Within transition-state theory with Eckart tunneling on PW6B95-D3(BJ)//ωB97X-D3(BJ), the gas-phase reaction WCl5 + SiH(OSiH3)3 → WHCl4 + SiCl(OSiH3)3 (second reactant: a molecular model of a hydride; surface modeled: silica) (remark: not checked against measurements; strong spin-orbit coupling is left out) is found to have a log10(k∞/cm³ molecule⁻¹ s⁻¹) at 100 °C of -20.8, a log10(k∞/cm³ molecule⁻¹ s⁻¹) at 200 °C of -19.8, a log10(k∞/cm³ molecule⁻¹ s⁻¹) at 300 °C of -19.1 and a log10(k∞/cm³ molecule⁻¹ s⁻¹) at 400 °C of -18.5.
the gas-phase formation of TaBr4I and HBr from TaBr5 and HI by protonolysis was studied in transition-state theory with Eckart tunneling on PW6B95-D3(BJ)//ωB97X-D3(BJ) (remark: the same calculation in ωB97M-V missed its lab check on rates), where its log10(k∞/cm³ molecule⁻¹ s⁻¹) at 100 °C equals -15.7, its log10(k∞/cm³ molecule⁻¹ s⁻¹) at 200 °C equals -15.3, its log10(k∞/cm³ molecule⁻¹ s⁻¹) at 300 °C equals -14.9 and its log10(k∞/cm³ molecule⁻¹ s⁻¹) at 400 °C equals -14.6.
the gas-phase silylation MoCp(CO)2(NO) + SiH4 → Mo(SiH3)(CO)2(NO) + CpH was studied in transition-state theory with Eckart tunneling on ωB97M-V//ωB97X-D3(BJ) (remark: not checked against measurements), where its log10(k∞/cm³ molecule⁻¹ s⁻¹) at 100 °C equals -46.8, its log10(k∞/cm³ molecule⁻¹ s⁻¹) at 200 °C equals -39.7, its log10(k∞/cm³ molecule⁻¹ s⁻¹) at 300 °C equals -35.1 and its log10(k∞/cm³ molecule⁻¹ s⁻¹) at 400 °C equals -31.8.
Within transition-state theory with Eckart tunneling on ωB97M-V//ωB97X-D3(BJ), the silylation channel of the gas-phase TiF4 + SiH4 reaction leading to Ti(SiH3)F3 + HF (remark: not checked against measurements) is found to have a log10(k∞/cm³ molecule⁻¹ s⁻¹) at 100 °C of -42.1, a log10(k∞/cm³ molecule⁻¹ s⁻¹) at 200 °C of -35.7, a log10(k∞/cm³ molecule⁻¹ s⁻¹) at 300 °C of -31.5 and a log10(k∞/cm³ molecule⁻¹ s⁻¹) at 400 °C of -28.6.
Within transition-state theory with Eckart tunneling on PW6B95-D3(BJ)//ωB97X-D3(BJ), the silylation channel of the gas-phase BCl3 + SiH2Cl2 reaction leading to BCl2SiHCl2 + HCl (remark: not checked against measurements) is found to have a log10(k∞/cm³ molecule⁻¹ s⁻¹) at 100 °C of -39.4, a log10(k∞/cm³ molecule⁻¹ s⁻¹) at 200 °C of -34.1, a log10(k∞/cm³ molecule⁻¹ s⁻¹) at 300 °C of -30.6 and a log10(k∞/cm³ molecule⁻¹ s⁻¹) at 400 °C of -28.1.
gas-phase abstraction from WCl5 by CH3 to form WCl4 and CH3Cl was studied in transition-state theory with Eckart tunneling on PW6B95-D3(BJ)//ωB97X-D3(BJ) (remark: not checked against measurements; strong spin-orbit coupling is left out), where its log10(k∞/cm³ molecule⁻¹ s⁻¹) at 100 °C equals -12.0, its log10(k∞/cm³ molecule⁻¹ s⁻¹) at 200 °C equals -12.0, its log10(k∞/cm³ molecule⁻¹ s⁻¹) at 300 °C equals -12.0 and its log10(k∞/cm³ molecule⁻¹ s⁻¹) at 400 °C equals -11.9.
Within transition-state theory with Eckart tunneling on PBE0-D3(BJ)//ωB97X-D3(BJ), the silylation channel of the gas-phase Zn(CH3)2 + Si2H6 reaction leading to Zn(SiH3)(CH3) + SiH3CH3 (remark: not checked against measurements) is found to have a log10(k∞/cm³ molecule⁻¹ s⁻¹) at 100 °C of -33.9, a log10(k∞/cm³ molecule⁻¹ s⁻¹) at 200 °C of -29.6, a log10(k∞/cm³ molecule⁻¹ s⁻¹) at 300 °C of -26.9 and a log10(k∞/cm³ molecule⁻¹ s⁻¹) at 400 °C of -24.9.
the gas-phase metathesis of MoCl4 with SiH3N(CH3)2 to form Mo(N(CH3)2)Cl3 and SiH3Cl was studied in transition-state theory with Eckart tunneling on PW6B95-D3(BJ)//ωB97X-D3(BJ) (remark: not checked against measurements; overstated, as the saddle lies below the reactants), where its log10(k∞/cm³ molecule⁻¹ s⁻¹) at 100 °C equals -15.1, its log10(k∞/cm³ molecule⁻¹ s⁻¹) at 200 °C equals -15.2, its log10(k∞/cm³ molecule⁻¹ s⁻¹) at 300 °C equals -15.3 and its log10(k∞/cm³ molecule⁻¹ s⁻¹) at 400 °C equals -15.3.
the gas-phase formation of Al(NH2NH)(C2H5)2 and C2H6 from Al(C2H5)3 and N2H4 by protonolysis was studied in transition-state theory with Eckart tunneling on PBE0-D3(BJ)//ωB97X-D3(BJ) (remark: the same calculation in ωB97M-V missed its lab check on rates), where its log10(k∞/cm³ molecule⁻¹ s⁻¹) at 100 °C equals -15.3, its log10(k∞/cm³ molecule⁻¹ s⁻¹) at 200 °C equals -15.1, its log10(k∞/cm³ molecule⁻¹ s⁻¹) at 300 °C equals -15.0 and its log10(k∞/cm³ molecule⁻¹ s⁻¹) at 400 °C equals -14.8.
gas-phase abstraction from SiBr4 by CH3 to form SiBr3 and CH3Br was studied in transition-state theory with Eckart tunneling on ωB97M-V//ωB97X-D3(BJ), where its log10(k∞/cm³ molecule⁻¹ s⁻¹) at 100 °C equals -25.2, its log10(k∞/cm³ molecule⁻¹ s⁻¹) at 200 °C equals -22.6, its log10(k∞/cm³ molecule⁻¹ s⁻¹) at 300 °C equals -20.8 and its log10(k∞/cm³ molecule⁻¹ s⁻¹) at 400 °C equals -19.6.
Within transition-state theory with Eckart tunneling on PW6B95-D3(BJ)//ωB97X-D3(BJ), the vapor-phase abstraction reaction of SiCl(CH3)3 with hydrogen atoms producing Si(CH3)3 and HCl is found to have a log10(k∞/cm³ molecule⁻¹ s⁻¹) at 100 °C of -20.7, a log10(k∞/cm³ molecule⁻¹ s⁻¹) at 200 °C of -18.6, a log10(k∞/cm³ molecule⁻¹ s⁻¹) at 300 °C of -17.2 and a log10(k∞/cm³ molecule⁻¹ s⁻¹) at 400 °C of -16.2.
Within transition-state theory with Eckart tunneling on PBE0-D3(BJ)//ωB97X-D3(BJ), the gas-phase addition WOF4 + H2 → WH(OH)F4 (remark: not checked against measurements; may be far slower at low pressure) is found to have a log10(k∞/cm³ molecule⁻¹ s⁻¹) at 100 °C of -36.7, a log10(k∞/cm³ molecule⁻¹ s⁻¹) at 200 °C of -31.6, a log10(k∞/cm³ molecule⁻¹ s⁻¹) at 300 °C of -28.2 and a log10(k∞/cm³ molecule⁻¹ s⁻¹) at 400 °C of -25.7.
the formation of RhH(CH2CHCH2)(OH)(CO)2 from Rh(CH2CHCH2)(CO)2 and H2O by gas-phase oxidative addition was studied in transition-state theory with Eckart tunneling on PBE0-D3(BJ)//ωB97X-D3(BJ) (remark: the same calculation in ωB97M-V missed its lab check on rates; may be far slower at low pressure), where its log10(k∞/cm³ molecule⁻¹ s⁻¹) at 100 °C equals -38.1, its log10(k∞/cm³ molecule⁻¹ s⁻¹) at 200 °C equals -32.9, its log10(k∞/cm³ molecule⁻¹ s⁻¹) at 300 °C equals -29.5 and its log10(k∞/cm³ molecule⁻¹ s⁻¹) at 400 °C equals -27.0.
the gas-phase formation of WO2(CH3O)Cl and HCl from WO2Cl2 and CH3OH by protonolysis was studied in transition-state theory with Eckart tunneling on PBE0-D3(BJ)//ωB97X-D3(BJ) (remark: the same calculation in ωB97M-V missed its lab check on rates), where its log10(k∞/cm³ molecule⁻¹ s⁻¹) at 100 °C equals -16.9, its log10(k∞/cm³ molecule⁻¹ s⁻¹) at 200 °C equals -16.3, its log10(k∞/cm³ molecule⁻¹ s⁻¹) at 300 °C equals -15.9 and its log10(k∞/cm³ molecule⁻¹ s⁻¹) at 400 °C equals -15.6.
Within transition-state theory with Eckart tunneling on PBE0-D3(BJ)//ωB97X-D3(BJ), the metathesis reaction TaCl5 + SiH(CH3)3 → TaHCl4 + SiCl(CH3)3 in the gas phase (remark: not checked against measurements) is found to have a log10(k∞/cm³ molecule⁻¹ s⁻¹) at 100 °C of -21.1, a log10(k∞/cm³ molecule⁻¹ s⁻¹) at 200 °C of -19.8, a log10(k∞/cm³ molecule⁻¹ s⁻¹) at 300 °C of -18.9 and a log10(k∞/cm³ molecule⁻¹ s⁻¹) at 400 °C of -18.2.
Within transition-state theory with Eckart tunneling on CCSD(T)//ωB97X-D3(BJ), the gas-phase protolysis RhCl(CO)2 + (CH3)2NNH2 → Rh(CH3N(CH3)NH)(CO)2 + HCl (remark: the same calculation in ωB97M-V missed its lab check on rates; overstated, as the saddle lies below the reactants; the pair may be trapped as a complex; its basis overbinds saddles with such heavy atoms, so the barrier is probably too low) is found to have a log10(k∞/cm³ molecule⁻¹ s⁻¹) at 100 °C of -9.6, a log10(k∞/cm³ molecule⁻¹ s⁻¹) at 200 °C of -10.5, a log10(k∞/cm³ molecule⁻¹ s⁻¹) at 300 °C of -11.5 and a log10(k∞/cm³ molecule⁻¹ s⁻¹) at 400 °C of -12.1.
the protonolysis reaction WF6 + HN(CH3)2 → W(N(CH3)2)F5 + HF in the gas phase was studied in transition-state theory with Eckart tunneling on ωB97M-V//ωB97X-D3(BJ) (remark: this method missed its lab check on rates), where its log10(k∞/cm³ molecule⁻¹ s⁻¹) at 100 °C equals -26.6, its log10(k∞/cm³ molecule⁻¹ s⁻¹) at 200 °C equals -24.0, its log10(k∞/cm³ molecule⁻¹ s⁻¹) at 300 °C equals -22.3 and its log10(k∞/cm³ molecule⁻¹ s⁻¹) at 400 °C equals -21.1.
the gas-phase formation of RhI(CO)4 and H2 from RhH(CO)4 and HI by protonolysis was studied in transition-state theory with Eckart tunneling on ωB97M-V//ωB97X-D3(BJ) (remark: this method missed its lab check on rates), where its log10(k∞/cm³ molecule⁻¹ s⁻¹) at 100 °C equals -28.8, its log10(k∞/cm³ molecule⁻¹ s⁻¹) at 200 °C equals -25.3, its log10(k∞/cm³ molecule⁻¹ s⁻¹) at 300 °C equals -23.1 and its log10(k∞/cm³ molecule⁻¹ s⁻¹) at 400 °C equals -21.5.
the metathesis reaction AlF3 + SiH2Cl2 → AlHF2 + SiHCl2F in the gas phase was studied in transition-state theory with Eckart tunneling on PBE0-D3(BJ)//ωB97X-D3(BJ) (remark: not checked against measurements), where its log10(k∞/cm³ molecule⁻¹ s⁻¹) at 100 °C equals -18.2, its log10(k∞/cm³ molecule⁻¹ s⁻¹) at 200 °C equals -17.4, its log10(k∞/cm³ molecule⁻¹ s⁻¹) at 300 °C equals -16.8 and its log10(k∞/cm³ molecule⁻¹ s⁻¹) at 400 °C equals -16.4.
the gas-phase oxidative addition MoI4 + NH3 → MoH(NH2)I4 was studied in transition-state theory with Eckart tunneling on PW6B95-D3(BJ)//ωB97X-D3(BJ) (remark: the same calculation in ωB97M-V missed its lab check on rates; needs a change of spin, so may be far slower; may be far slower at low pressure), where its log10 of the high-pressure rate constant k∞ (cm³ molecule⁻¹ s⁻¹) on the singlet potential energy surface at T = 100 °C equals -35.2, its log10 of the high-pressure rate constant k∞ (cm³ molecule⁻¹ s⁻¹) on the singlet potential energy surface at T = 200 °C equals -30.6, its log10 of the high-pressure rate constant k∞ (cm³ molecule⁻¹ s⁻¹) on the singlet potential energy surface at T = 300 °C equals -27.6 and its log10 of the high-pressure rate constant k∞ (cm³ molecule⁻¹ s⁻¹) on the singlet potential energy surface at T = 400 °C equals -25.4.
Within transition-state theory with Eckart tunneling on r2SCAN-D4//ωB97X-D3(BJ), the gas-phase silylation Cu(acac)2 + SiH4 → Cu(SiH3)(acac) + Hacac (Hacac: acetylacetone (enol), acac: acetylacetonate) (remark: not checked against measurements) is found to have a log10(k∞/cm³ molecule⁻¹ s⁻¹) at 100 °C of -29.7, a log10(k∞/cm³ molecule⁻¹ s⁻¹) at 200 °C of -26.0, a log10(k∞/cm³ molecule⁻¹ s⁻¹) at 300 °C of -23.6 and a log10(k∞/cm³ molecule⁻¹ s⁻¹) at 400 °C of -21.8.
the gas-phase protolysis Ir(acac)(CO)2 + H2O2 → Ir(OOH)(CO)2 + Hacac (Hacac: acetylacetone (enol), acac: acetylacetonate) was studied in transition-state theory with Eckart tunneling on PW6B95-D3(BJ)//ωB97X-D3(BJ) (remark: the same calculation in ωB97M-V missed its lab check on rates; part of the path wasn't followed, so the barrier may be higher), where its log10(k∞/cm³ molecule⁻¹ s⁻¹) at 100 °C equals -22.1, its log10(k∞/cm³ molecule⁻¹ s⁻¹) at 200 °C equals -19.7, its log10(k∞/cm³ molecule⁻¹ s⁻¹) at 300 °C equals -18.7 and its log10(k∞/cm³ molecule⁻¹ s⁻¹) at 400 °C equals -18.0.
Within transition-state theory with Eckart tunneling on ωB97M-V//ωB97X-D3(BJ), the gas-phase reaction MoCl5 + B(OH)(OSiH3)2 → Mo(OB(OSiH3)2)Cl4 + HCl (second reactant: a molecular model of boron's hydroxyl; surface modeled: silica) (remark: not checked against measurements) is found to have a log10(k∞/cm³ molecule⁻¹ s⁻¹) at 100 °C of -19.4, a log10(k∞/cm³ molecule⁻¹ s⁻¹) at 200 °C of -18.7, a log10(k∞/cm³ molecule⁻¹ s⁻¹) at 300 °C of -18.2 and a log10(k∞/cm³ molecule⁻¹ s⁻¹) at 400 °C of -17.8.
Within transition-state theory with Eckart tunneling on r2SCAN-D4//ωB97X-D3(BJ), the silylation channel of the gas-phase SiH2Cl2 + SiHCl3 reaction leading to SiH2ClSiCl3 + HCl (remark: not checked against measurements) is found to have a log10(k∞/cm³ molecule⁻¹ s⁻¹) at 100 °C of -47.2, a log10(k∞/cm³ molecule⁻¹ s⁻¹) at 200 °C of -40.3, a log10(k∞/cm³ molecule⁻¹ s⁻¹) at 300 °C of -35.7 and a log10(k∞/cm³ molecule⁻¹ s⁻¹) at 400 °C of -32.5.